Computed values

- CoAs2 (space group P21/c), -0.5% uniaxial strain along [010]: hybrid DFT (HSE06) computed band gap E_g 0.27 eV [lab value: unstrained CoAs2 (P21/c): band gap 0.35 eV (thermal gap, approximate)]